AsSSi (P2/m, monoclinic), (001) facet
functional: band alignment (HSE06, as a correction to r²SCAN+rVV10)
energy difference EC − E(H⁺/H₂) at pH 7 (HSE06, vacuum scale): 0.05 eV
E(O₂/H₂O) − EV (HSE06, pH 7): 0.13 eV
lower of the HER and OER driving forces at pH 7 for the most stable facet (HSE06): 0.05 eV

AgIn3P2Te2 (P-4m2, tetragonal), (001) facet
functional: band alignment (HSE06, as a correction to r²SCAN+rVV10)
energy difference EC − E(H⁺/H₂) at pH 7 (HSE06, vacuum scale): -0.09 eV
E(O₂/H₂O) − EV (HSE06, pH 7): -0.27 eV
lower of the HER and OER driving forces at pH 7 for the most stable facet (HSE06): -0.27 eV

Cd2Li6Se12Si3Zn (I-4, tetragonal), (116) facet
functional: band alignment (HSE06, as a correction to r²SCAN+rVV10)
remark: about 0.4 eV more on a face of like energy
energy difference EC − E(H⁺/H₂) at pH 7 (HSE06, vacuum scale): 0.50 eV
lower of the HER and OER driving forces at pH 7 for the most stable facet (HSE06): 0.50 eV

Cu2Se3Si (Cc, monoclinic), (010) facet
functional: band alignment (HSE06, as a correction to r²SCAN+rVV10)
energy difference EC − E(H⁺/H₂) at pH 7 (HSE06, vacuum scale): -0.06 eV
E(O₂/H₂O) − EV (HSE06, pH 7): 0.27 eV
lower of the HER and OER driving forces at pH 7 for the most stable facet (HSE06): -0.06 eV

C (Immm, orthorhombic), (101) facet
functional: band alignment (HSE06, as a correction to r²SCAN+rVV10)
energy difference EC − E(H⁺/H₂) at pH 7 (HSE06, vacuum scale): -0.23 eV
E(O₂/H₂O) − EV (HSE06, pH 7): 0.40 eV
lower of the HER and OER driving forces at pH 7 for the most stable facet (HSE06): -0.23 eV

monoclinic Cu2SiS3 (Cc), (010) surface, against: water
functional: band alignment (HSE06, as a correction to r²SCAN+rVV10)
energy difference EC − E(H⁺/H₂) at pH 7 (HSE06, vacuum scale): 0.56 eV
E(O₂/H₂O) − EV (HSE06, pH 7): 0.72 eV
lower of the HER and OER driving forces at pH 7 for the most stable facet (HSE06): 0.56 eV

Al2CuLiSe4 (P222_1, orthorhombic), (101) facet
functional: band alignment (HSE06, as a correction to r²SCAN+rVV10)
remark: from the mean of two faces 0.9 eV apart; about 0.4 eV less on a face of like energy
energy difference EC − E(H⁺/H₂) at pH 7 (HSE06, vacuum scale): 1.08 eV

In2Li3S6Y (C2/m, monoclinic), (131) facet, atoms: as cut, against: water
functional: band alignment (HSE06, as a correction to r²SCAN+rVV10)
energy difference EC − E(H⁺/H₂) at pH 7 (HSE06, vacuum scale): 1.42 eV
E(O₂/H₂O) − EV (HSE06, pH 7): 0.22 eV
HSE06 minimum band-edge margin for overall water splitting at neutral pH: 0.22 eV

GeNa2S2Se (Cmc2_1, orthorhombic), (100) facet, against: water
functional: band alignment (HSE06, as a correction to r²SCAN)
energy difference EC − E(H⁺/H₂) at pH 7 (HSE06, vacuum scale): 1.70 eV
E(O₂/H₂O) − EV (HSE06, pH 7): 0.24 eV
HSE06 minimum band-edge margin for overall water splitting at neutral pH: 0.24 eV

Mg4CdS5 (C2/m), (101) surface, against: water
functional: band alignment (HSE06, as a correction to r²SCAN+rVV10)
energy difference EC − E(H⁺/H₂) at pH 7 (HSE06, vacuum scale): 1.34 eV
E(O₂/H₂O) − EV (HSE06, pH 7): 0.45 eV
lower of the HER and OER driving forces at pH 7 for the most stable facet (HSE06): 0.45 eV

wurtzite AlP (P63mc), (10-10) surface, against: water
functional: band alignment (HSE06, as a correction to r²SCAN+rVV10)
energy difference EC − E(H⁺/H₂) at pH 7 (HSE06, vacuum scale): 0.56 eV
E(O₂/H₂O) − EV (HSE06, pH 7): 0.88 eV
lower of the HER and OER driving forces at pH 7 for the most stable facet (HSE06): 0.56 eV